With r²SCAN+rVV10, we obtain for Ti4Co3IrAs4 (P-43m) (remark: doubtful: it includes the strain energy of another functional's geometry) an energy of mixing from TiIrAs and TiCoAs in the F-43m structure of 22.96 meV/atom.